Computed values

At the r²SCAN level, LaY4Al5 (P4/mmm) shows an imaginary dielectric function ε$_2$ (interband only) at 3 eV of 15 and an imaginary dielectric function ε$_2$ (interband only) at 5 eV of 4.0.